Relaxed structures from a DFT study of Mg on Ga's site at the Ga core of the Lomer edge dislocation in GaP (F-43m)

They can include metastable forms and reference structures, such as a clean host or a free molecule. Learned potentials proposed many of the starting structures, and made any amorphous part.

The defect in the dipole's cell (Ga279MgP280, charge -1), relaxed in r2SCAN:
560
Lattice="19.1433 -19.3605 -1.9294 19.1434 19.3605 1.9258 0 0 15.4207" pbc="T T T"
Ga 19.179 -17.3 -0.002
P 17.369 -15.87 -0.002
P 21.192 -15.923 -0.002
Ga 19.654 -11.772 -0.001
Ga 23.49 -11.804 -0.001
Ga 15.908 -11.671 -0.001
Ga 12.146 -11.507 -0.001
P 21.588 -10.386 -0.003
P 25.475 -10.434 -0.014
P 10.207 -10.256 -0.001
P 14.077 -10.262 -0.001
P 17.818 -10.337 -0.001
Ga 8.294 -6.415 -0.001
Ga 12.119 -6.415 -0.001
Ga 15.87 -6.309 -0.001
Ga 19.588 -6.22 -0.002
Ga 23.443 -6.204 -0.003
Ga 27.376 -6.129 -0.002
Ga 31.325 -6.129 -0.002
P 10.207 -5.165 -0.001
P 6.459 -5.025 0
P 13.954 -5.025 -0.001
P 17.655 -4.839 -0.001
P 21.462 -4.823 -0.002
P 25.351 -4.769 -0.003
P 33.349 -4.769 -0.003
P 29.35 -4.656 -0.003
Ga 8.995 -1.191 -0.005
Ga 11.418 -1.191 -0.005
Ga 5.324 -0.796 -0.007
Ga 15.09 -0.795 -0.008
Ga 1.477 -0.71 0.001
Ga 18.936 -0.709 -0.001
Ga 22.824 -0.668 -0.002
Ga 35.876 -0.668 -0.003
Ga 26.778 -0.576 -0.003
Ga 31.923 -0.576 -0.003
P 10.206 2.871 1.849
P 18.795 -18.646 1.926
Ga 21.387 -14.551 1.926
Ga 17.579 -14.508 1.926
P 23.38 -13.202 1.925
P 19.533 -13.14 1.926
P 15.832 -12.996 1.926
Ga 10.207 -8.964 1.927
Ga 14.068 -8.968 1.926
Ga 17.822 -8.996 1.926
Ga 21.595 -8.997 1.925
Ga 25.477 -9.02 1.925
P 8.272 -7.706 1.927
P 12.141 -7.706 1.927
P 15.945 -7.625 1.927
P 19.686 -7.589 1.926
P 23.523 -7.605 1.925
P 27.416 -7.562 1.925
Ga 10.207 -3.883 1.926
Ga 6.578 -3.713 1.926
Ga 13.835 -3.713 1.925
Ga 17.457 -3.479 1.927
Ga 21.276 -3.448 1.926
Ga 25.217 -3.372 1.925
Ga 33.484 -3.372 1.925
Ga 29.35 -3.226 1.925
P 8.453 -2.43 1.925
P 11.96 -2.431 1.925
P 4.921 -2.126 1.929
P 15.493 -2.125 1.927
P 19.277 -2.06 1.927
P 23.138 -2.031 1.926
P 35.562 -2.031 1.925
P 27.148 -1.928 1.925
P 31.552 -1.928 1.925
Ga 7.906 1.812 1.902
Ga 12.508 1.811 1.902
Ga 3.91 2.02 1.929
Ga 16.504 2.02 1.927
Ga 20.379 2.061 1.925
Ga 24.17 2.118 1.925
Ga 34.532 2.119 1.924
Ga 27.7 2.573 1.925
Ga 31.002 2.573 1.925
P 6.014 3.324 1.934
P 14.398 3.323 1.933
P 18.365 3.438 1.927
P 22.188 3.49 1.926
P 25.756 3.768 1.925
P 32.945 3.769 1.925
P 29.351 4.119 1.925
Ga 8.238 7.428 1.94
Ga 12.176 7.428 1.94
Ga 16.067 7.556 1.928
Ga 19.903 7.588 1.926
Ga 23.65 7.689 1.926
Ga 27.412 7.853 1.925
P 10.207 8.878 1.929
P 14.083 8.927 1.915
P 17.969 8.973 1.926
P 21.739 9.023 1.926
P 25.48 9.098 1.926
Ga 19.969 13.14 1.926
Ga 23.687 13.051 1.925
Ga 16.115 13.156 1.926
P 18.094 14.538 1.926
P 21.902 14.521 1.927
Ga 19.179 -17.3 3.854
P 17.369 -15.87 3.853
P 21.193 -15.923 3.852
Ga 19.654 -11.772 3.853
Ga 23.489 -11.804 3.851
Ga 15.907 -11.671 3.854
Ga 12.145 -11.507 3.854
P 21.588 -10.386 3.854
P 25.474 -10.432 3.865
P 10.207 -10.256 3.854
P 14.076 -10.262 3.854
P 17.818 -10.337 3.854
Ga 8.294 -6.414 3.855
Ga 12.119 -6.413 3.854
Ga 15.869 -6.308 3.854
Ga 19.587 -6.219 3.853
Ga 23.443 -6.204 3.853
Ga 27.376 -6.129 3.853
Ga 31.325 -6.129 3.852
P 10.206 -5.162 3.854
P 6.46 -5.023 3.855
P 13.953 -5.023 3.854
P 17.654 -4.838 3.854
P 21.462 -4.822 3.854
P 25.351 -4.769 3.853
P 33.35 -4.769 3.853
P 29.35 -4.656 3.853
Ga 8.996 -1.189 3.854
Ga 11.418 -1.189 3.854
Ga 5.343 -0.781 3.855
Ga 15.071 -0.781 3.854
Ga 1.483 -0.707 3.855
Ga 18.931 -0.707 3.854
Ga 22.822 -0.668 3.853
Ga 35.879 -0.667 3.852
Ga 26.777 -0.576 3.853
Ga 31.924 -0.576 3.852
P 7.435 0.52 3.854
P 12.979 0.52 3.854
P 3.53 0.67 3.855
P 16.883 0.67 3.853
P 20.762 0.714 3.853
P 24.652 0.785 3.853
P 34.049 0.786 3.852
P 28.23 1.292 3.852
P 30.472 1.293 3.852
Mg 10.206 4.439 3.856
Ga 6.145 4.742 3.854
Ga 14.269 4.74 3.854
Ga 18.17 4.809 3.854
Ga 21.978 4.852 3.853
Ga 25.66 5.091 3.853
Ga 33.041 5.092 3.852
Ga 29.351 5.366 3.852
P 8.165 6.037 3.855
P 12.248 6.037 3.855
P 16.176 6.158 3.854
P 20.024 6.22 3.854
P 23.725 6.364 3.853
P 27.418 6.57 3.853
P 31.282 6.571 3.852
Ga 10.207 10.319 3.854
Ga 14.081 10.34 3.854
Ga 17.962 10.363 3.854
Ga 21.735 10.364 3.853
Ga 25.489 10.392 3.853
P 23.611 11.735 3.853
P 12.142 11.798 3.854
P 16.034 11.755 3.854
P 19.87 11.771 3.854
Ga 18.281 15.913 3.854
Ga 22.099 15.881 3.854
P 20.279 17.3 3.854
P 18.791 -18.646 5.781
Ga 21.403 -14.553 5.778
Ga 17.587 -14.508 5.78
P 23.411 -13.205 5.778
P 19.546 -13.141 5.78
P 15.838 -12.997 5.781
Ga 10.207 -8.964 5.782
Ga 14.068 -8.968 5.781
Ga 17.822 -8.996 5.781
Ga 21.595 -8.997 5.781
Ga 25.473 -9.014 5.786
P 8.272 -7.706 5.782
P 12.141 -7.706 5.781
P 15.946 -7.625 5.781
P 19.686 -7.589 5.781
P 23.521 -7.602 5.785
P 27.416 -7.562 5.782
Ga 10.207 -3.883 5.783
Ga 6.578 -3.713 5.783
Ga 13.835 -3.713 5.782
Ga 17.457 -3.479 5.78
Ga 21.276 -3.447 5.781
Ga 25.217 -3.372 5.781
Ga 33.484 -3.372 5.78
Ga 29.35 -3.226 5.78
P 8.453 -2.43 5.783
P 11.96 -2.43 5.784
P 4.921 -2.126 5.781
P 15.493 -2.126 5.78
P 19.277 -2.06 5.78
P 23.138 -2.031 5.781
P 35.562 -2.031 5.78
P 27.148 -1.928 5.78
P 31.552 -1.927 5.78
Ga 7.906 1.811 5.805
Ga 12.507 1.811 5.806
Ga 3.911 2.02 5.782
Ga 16.503 2.02 5.78
Ga 20.378 2.061 5.781
Ga 24.17 2.118 5.781
Ga 34.532 2.119 5.78
Ga 27.7 2.573 5.78
Ga 31.002 2.573 5.78
P 6.016 3.324 5.775
P 14.398 3.323 5.775
P 18.364 3.437 5.781
P 22.188 3.49 5.781
P 25.756 3.768 5.78
P 32.945 3.769 5.78
P 29.35 4.119 5.78
Ga 8.237 7.43 5.769
Ga 12.177 7.43 5.769
Ga 16.068 7.556 5.78
Ga 19.903 7.588 5.781
Ga 23.65 7.689 5.78
Ga 27.412 7.853 5.78
P 10.207 8.879 5.78
P 14.084 8.928 5.794
P 17.969 8.974 5.782
P 21.739 9.024 5.781
P 25.481 9.098 5.781
Ga 19.969 13.141 5.781
Ga 23.688 13.053 5.781
Ga 16.115 13.156 5.782
P 18.095 14.538 5.782
P 21.903 14.522 5.781
P 10.207 2.869 5.861
Ga 19.176 -17.3 7.708
P 17.369 -15.868 7.708
P 21.189 -15.92 7.708
Ga 19.659 -11.773 7.708
Ga 23.497 -11.808 7.705
Ga 15.91 -11.671 7.709
Ga 12.146 -11.507 7.709
P 25.494 -10.457 7.706
P 21.595 -10.389 7.707
P 10.207 -10.257 7.709
P 14.078 -10.263 7.708
P 17.822 -10.338 7.708
Ga 8.294 -6.415 7.71
Ga 12.119 -6.415 7.709
Ga 15.87 -6.309 7.709
Ga 19.588 -6.22 7.709
Ga 23.442 -6.203 7.711
Ga 27.377 -6.129 7.708
Ga 31.324 -6.129 7.708
P 10.206 -5.165 7.709
P 6.459 -5.025 7.709
P 13.954 -5.025 7.709
P 17.655 -4.839 7.708
P 21.462 -4.822 7.71
P 25.352 -4.769 7.709
P 33.349 -4.769 7.709
P 29.35 -4.655 7.709
Ga 8.995 -1.19 7.713
Ga 11.418 -1.189 7.713
Ga 5.324 -0.795 7.716
Ga 15.089 -0.795 7.715
Ga 1.478 -0.709 7.71
Ga 18.936 -0.709 7.708
Ga 22.824 -0.668 7.708
Ga 35.877 -0.668 7.707
Ga 26.778 -0.576 7.708
Ga 31.924 -0.575 7.707
P 7.41 0.498 7.719
P 13.004 0.498 7.719
P 3.523 0.668 7.708
P 16.89 0.668 7.706
P 20.766 0.714 7.708
P 24.653 0.785 7.709
P 34.048 0.786 7.707
P 28.23 1.293 7.708
P 30.471 1.293 7.708
Ga 10.208 4.4 7.701
Ga 6.163 4.71 7.7
Ga 14.251 4.709 7.699
Ga 18.154 4.807 7.707
Ga 21.971 4.852 7.708
Ga 25.657 5.091 7.708
Ga 33.044 5.092 7.707
Ga 29.35 5.366 7.707
P 8.253 5.964 7.697
P 12.161 5.964 7.698
P 16.146 6.156 7.707
P 20.012 6.219 7.708
P 23.72 6.363 7.708
P 27.417 6.57 7.708
P 31.284 6.57 7.707
Ga 10.207 10.319 7.702
Ga 14.085 10.346 7.715
Ga 17.963 10.363 7.71
Ga 21.735 10.364 7.708
Ga 25.489 10.392 7.708
P 23.611 11.735 7.708
P 12.142 11.798 7.711
P 16.037 11.758 7.714
P 19.87 11.771 7.709
Ga 18.281 15.913 7.709
Ga 22.099 15.881 7.708
P 20.279 17.3 7.708
P 18.792 -18.646 9.636
Ga 21.402 -14.554 9.636
Ga 17.587 -14.508 9.636
P 23.41 -13.203 9.636
P 19.546 -13.14 9.636
P 15.838 -12.996 9.637
Ga 10.207 -8.965 9.637
Ga 14.069 -8.969 9.636
Ga 17.824 -8.998 9.636
Ga 21.599 -9 9.635
Ga 25.485 -9.031 9.635
P 8.271 -7.708 9.636
P 12.142 -7.708 9.636
P 15.948 -7.627 9.636
P 19.69 -7.591 9.635
P 23.53 -7.612 9.635
P 27.418 -7.566 9.635
Ga 10.207 -3.887 9.639
Ga 6.577 -3.717 9.638
Ga 13.837 -3.717 9.637
Ga 17.463 -3.484 9.638
Ga 21.277 -3.446 9.636
Ga 25.219 -3.371 9.636
Ga 33.482 -3.372 9.635
Ga 29.35 -3.225 9.635
P 8.453 -2.435 9.638
P 11.961 -2.435 9.638
P 4.915 -2.134 9.641
P 15.498 -2.134 9.639
P 19.279 -2.06 9.636
P 23.14 -2.03 9.636
P 35.561 -2.03 9.635
P 27.149 -1.927 9.636
P 31.552 -1.927 9.635
Ga 7.863 1.825 9.637
Ga 12.55 1.825 9.637
Ga 3.894 2.013 9.636
Ga 16.52 2.013 9.634
Ga 20.382 2.06 9.636
Ga 24.17 2.119 9.636
Ga 34.531 2.119 9.635
Ga 27.7 2.574 9.635
Ga 31.002 2.574 9.635
P 5.994 3.329 9.635
P 14.419 3.329 9.634
P 18.368 3.44 9.636
P 22.189 3.491 9.636
P 25.756 3.769 9.635
P 32.945 3.77 9.635
P 29.351 4.119 9.635
Ga 8.271 7.403 9.627
Ga 12.144 7.403 9.627
Ga 16.06 7.552 9.634
Ga 19.899 7.587 9.635
Ga 23.647 7.689 9.635
Ga 27.411 7.853 9.635
P 10.207 8.878 9.634
P 14.064 8.903 9.635
P 17.962 8.97 9.636
P 21.736 9.022 9.635
P 25.479 9.097 9.635
Ga 19.968 13.14 9.637
Ga 23.687 13.051 9.636
Ga 16.115 13.157 9.64
P 18.095 14.539 9.638
P 21.902 14.521 9.635
P 10.207 2.981 9.655
Ga 19.176 -17.3 11.564
P 17.369 -15.868 11.564
P 21.189 -15.92 11.564
Ga 19.659 -11.773 11.564
Ga 23.497 -11.808 11.566
Ga 15.91 -11.671 11.564
Ga 12.146 -11.507 11.564
P 25.493 -10.457 11.565
P 21.595 -10.389 11.564
P 10.207 -10.257 11.564
P 14.078 -10.263 11.564
P 17.822 -10.338 11.564
Ga 8.293 -6.418 11.565
Ga 12.12 -6.418 11.564
Ga 15.871 -6.311 11.564
Ga 19.591 -6.222 11.563
Ga 23.444 -6.204 11.56
Ga 27.378 -6.129 11.563
Ga 31.323 -6.129 11.563
P 10.207 -5.169 11.564
P 6.459 -5.028 11.565
P 13.955 -5.028 11.564
P 17.658 -4.843 11.563
P 21.463 -4.823 11.562
P 25.353 -4.77 11.562
P 33.348 -4.77 11.562
P 29.35 -4.656 11.562
Ga 8.996 -1.194 11.564
Ga 11.418 -1.194 11.564
Ga 5.326 -0.793 11.565
Ga 15.087 -0.792 11.564
Ga 1.476 -0.711 11.566
Ga 18.937 -0.711 11.564
Ga 22.824 -0.668 11.563
Ga 35.877 -0.668 11.562
Ga 26.778 -0.576 11.563
Ga 31.923 -0.575 11.563
P 7.424 0.509 11.565
P 12.989 0.509 11.564
P 3.523 0.667 11.566
P 16.89 0.668 11.564
P 20.765 0.714 11.564
P 24.653 0.785 11.564
P 34.048 0.786 11.562
P 28.23 1.293 11.563
P 30.471 1.293 11.563
Ga 10.207 4.443 11.564
Ga 6.157 4.71 11.565
Ga 14.257 4.71 11.564
Ga 18.155 4.807 11.564
Ga 21.97 4.852 11.564
Ga 25.657 5.092 11.563
Ga 33.044 5.092 11.563
Ga 29.351 5.367 11.563
P 8.249 5.969 11.565
P 12.165 5.969 11.565
P 16.147 6.157 11.564
P 20.011 6.22 11.564
P 23.719 6.364 11.563
P 27.417 6.57 11.563
P 31.284 6.571 11.562
Ga 10.207 10.317 11.565
Ga 14.073 10.33 11.564
Ga 17.958 10.36 11.564
Ga 21.733 10.363 11.563
Ga 25.488 10.391 11.563
P 16.027 11.748 11.564
P 23.609 11.733 11.563
P 12.14 11.795 11.565
P 19.866 11.769 11.563
Ga 18.28 15.914 11.564
Ga 22.094 15.876 11.565
P 20.278 17.3 11.563
P 18.791 -18.647 13.492
Ga 21.403 -14.553 13.493
Ga 17.587 -14.508 13.492
P 23.411 -13.205 13.493
P 19.546 -13.141 13.492
P 15.838 -12.996 13.492
Ga 10.207 -8.965 13.492
Ga 14.068 -8.969 13.492
Ga 17.823 -8.997 13.492
Ga 21.596 -8.997 13.49
Ga 25.473 -9.015 13.486
P 8.272 -7.708 13.493
P 12.142 -7.707 13.492
P 15.946 -7.626 13.492
P 19.687 -7.59 13.491
P 23.522 -7.603 13.486
P 27.416 -7.563 13.489
Ga 10.207 -3.888 13.49
Ga 6.576 -3.718 13.491
Ga 13.837 -3.717 13.491
Ga 17.463 -3.485 13.49
Ga 21.278 -3.449 13.49
Ga 25.218 -3.373 13.49
Ga 33.482 -3.373 13.49
Ga 29.35 -3.226 13.49
P 8.452 -2.436 13.49
P 11.961 -2.436 13.491
P 4.915 -2.134 13.49
P 15.499 -2.134 13.488
P 19.28 -2.062 13.492
P 23.14 -2.031 13.491
P 35.561 -2.031 13.49
P 27.149 -1.928 13.49
P 31.552 -1.928 13.49
Ga 7.864 1.825 13.492
Ga 12.55 1.824 13.492
Ga 3.894 2.013 13.495
Ga 16.52 2.013 13.493
Ga 20.382 2.06 13.492
Ga 24.17 2.119 13.491
Ga 34.531 2.119 13.49
Ga 27.7 2.574 13.49
Ga 31.002 2.574 13.49
P 10.207 2.981 13.474
P 5.994 3.329 13.495
P 14.419 3.329 13.494
P 18.368 3.44 13.492
P 22.189 3.492 13.492
P 25.756 3.769 13.491
P 32.945 3.77 13.49
P 29.351 4.119 13.49
Ga 8.27 7.402 13.502
Ga 12.144 7.403 13.502
Ga 16.06 7.552 13.494
Ga 19.899 7.587 13.492
Ga 23.647 7.689 13.491
Ga 27.411 7.853 13.491
P 10.207 8.878 13.495
P 14.064 8.903 13.494
P 17.962 8.971 13.492
P 21.736 9.023 13.491
P 25.479 9.097 13.491
Ga 23.686 13.049 13.491
Ga 19.966 13.138 13.491
Ga 16.114 13.156 13.489
P 18.094 14.538 13.49
P 21.899 14.517 13.491
P 7.409 0.498 15.41
P 13.004 0.498 15.409
P 3.523 0.668 15.423
P 16.89 0.668 15.421
P 20.766 0.714 15.419
P 24.653 0.785 15.419
P 34.048 0.786 15.417
P 28.23 1.292 15.418
P 30.471 1.293 15.418
Ga 10.207 4.399 15.429
Ga 6.162 4.71 15.43
Ga 14.251 4.709 15.429
Ga 18.155 4.807 15.421
Ga 21.971 4.852 15.419
Ga 25.657 5.091 15.418
Ga 33.044 5.092 15.418
Ga 29.35 5.366 15.418
P 8.254 5.964 15.431
P 12.16 5.964 15.431
P 16.146 6.156 15.422
P 20.012 6.219 15.42
P 23.72 6.364 15.419
P 27.417 6.57 15.418
P 31.284 6.57 15.418
Ga 10.207 10.318 15.427
Ga 14.084 10.345 15.415
Ga 17.962 10.362 15.419
Ga 21.735 10.363 15.419
Ga 25.489 10.391 15.419
P 23.611 11.734 15.419
P 12.141 11.798 15.419
P 16.036 11.757 15.415
P 19.869 11.77 15.419
Ga 18.279 15.912 15.419
Ga 22.093 15.875 15.417
P 20.277 17.299 15.419
